Simulation summary

- H transfer from adsorbed cyclo[CH2CH2CHCHCH] to the Ir(100) surface to form adsorbed cyclopentadiene: RPBE//rev-vdW-DF2 activation energy from the adsorbed reactant 0.20 eV